- (10-10)-oriented GaIr<sub>2</sub>O<sub>6</sub> surface (space group No. 150): DFT-r2SCAN work function Φ 6.20 eV
- (103)-oriented Ga<sub>5</sub>LaNi<sub>2</sub> surface (space group No. 71), spin-paired calculation: DFT-r2SCAN work function Φ 4.13 eV
- (110)-oriented Gd<sub>3</sub>MgO surface (space group No. 221): r2SCAN+rVV10 work function Φ 3.15 eV
- (100)-oriented AlCoGe surface (space group No. 11), spin-paired calculation: DFT-r2SCAN work function Φ 4.67 eV
- B2 PdBe (space group Pm-3m), (210) surface: DFT-r2SCAN work function Φ 4.58 eV
- (10-12)-oriented Al<sub>2</sub>Hf<sub>3</sub>Pd<sub>3</sub> surface (space group No. 193): DFT-r2SCAN work function Φ 4.10 eV
- (001)-oriented AlCo<sub>2</sub>Pr<sub>2</sub> surface (space group No. 71), spin-paired calculation: DFT-PBEsol work function Φ 2.40 eV
- YWN2 (space group P63/mmc), (10-11) surface: DFT-r2SCAN work function Φ 3.32 eV
- SmPt4Al6 (space group P-6m2), (11-22) surface: DFT-r2SCAN work function Φ 4.06 eV
- (011)-oriented La<sub>2</sub>Ni<sub>2</sub>Zn surface (space group No. 71), spin-paired calculation: DFT-r2SCAN work function Φ 2.45 eV
- ThOsB4 (space group Cmmm), (131) surface: r2SCAN+rVV10 work function Φ 3.89 eV
- GeTe (space group Cmcm), (130) surface: r2SCAN+D4 work function Φ 4.24 eV; vs measured: GeTe (R3m): work function 4.8 eV (2e+20 carriers per cm³, p-type, from Al-Al2O3-GeTe junction, tunnelling)
- (105)-oriented Co<sub>4</sub>La<sub>3</sub>Si<sub>4</sub> surface (space group No. 71): DFT-r2SCAN work function Φ 3.82 eV
- Ge4 Nd1 Ni2 Sr1 (0 1 0) (space group Amm2), spin polarisation off: DFT-r2SCAN work function Φ 3.75 eV
- (001)-oriented Hf<sub>2</sub>SbSc surface (space group No. 82): DFT-r2SCAN work function Φ 3.68 eV
- (100)-oriented Au<sub>2</sub>Sb<sub>2</sub>Tl surface (space group No. 12): r2SCAN+rVV10 work function Φ 3.96 eV
- (150)-oriented AlZn<sub>2</sub>Zr<sub>2</sub> surface (space group No. 65): DFT-r2SCAN work function Φ 4.30 eV
- (112)-oriented InPtSr surface (space group No. 62): DFT-r2SCAN work function Φ 3.25 eV
- Cu2Au (space group Cmcm), (010) surface: DFT-r2SCAN work function Φ 4.78 eV
- (0001)-oriented 1T-NbTe<sub>2</sub> surface: r2SCAN+D4 work function Φ 4.73 eV
- (111)-oriented Si<sub>2</sub>Zr surface (space group No. 63): DFT-PBEsol work function Φ 4.04 eV; vs measured: Si2Zr (Cmcm): work function 3.8 eV (298 K)
- (170)-oriented CuGe<sub>4</sub>Zr<sub>2</sub> surface (space group No. 63): DFT-r2SCAN work function Φ 4.31 eV
- (100)-oriented Cu<sub>2</sub>LaSn<sub>2</sub> surface (space group No. 129): DFT-r2SCAN work function Φ 4.02 eV
- IrVO5 (space group C2/c), (11-2) surface: DFT-r2SCAN work function Φ 7.25 eV
- (010)-oriented Ir<sub>2</sub>S<sub>2</sub>Sc<sub>7</sub> surface (space group No. 44): DFT-r2SCAN work function Φ 3.43 eV
- (001)-oriented In<sub>4</sub>LiPd surface (space group No. 140): r2SCAN+rVV10 work function Φ 3.20 eV
- (101)-oriented AgSY<sub>2</sub> surface (space group No. 63): DFT-r2SCAN work function Φ 3.10 eV
- (110)-oriented Ir<sub>4</sub>Ru<sub>5</sub> surface (space group No. 139): DFT-r2SCAN work function Φ 5.22 eV
- (310)-oriented N<sub>5</sub>Y<sub>4</sub>Zr surface (space group No. 87): DFT-r2SCAN work function Φ 1.83 eV
- (110)-oriented antiperovskite CCo<sub>3</sub>Mg surface: DFT-r2SCAN work function Φ 4.35 eV
- (221)-oriented A15 Nb<sub>3</sub>Te surface: DFT-r2SCAN work function Φ 3.69 eV
- (132)-oriented NSiZr<sub>3</sub> surface (space group No. 63): DFT-r2SCAN work function Φ 3.49 eV